We ran PET-OMat-S (machine-learned potential) on rhombohedral C$_5$Ta$_4$W (space group R$\bar{3}$m, #166) and found that its atomic volume is 11.1 Å³ per atom.
We ran DFT-PBEsol on orthorhombic AlAsBSb (space group Pmm2, #25) (+0.5% uniaxial strain along [010]) and found that its atomic volume is 20.6 Å³ per atom.
We ran rev-vdW-DF2 on triclinic H$_2$O$_3$Se (space group P1, #1) (at 6 GPa) and found that its atomic volume is 9.0 Å³ per atom.
When monoclinic CdMg$_5$Te$_6$ (space group C2, #5) (+2% uniaxial strain along [010]) is calculated with optB88-vdW, the average electron effective mass is 0.38 m0.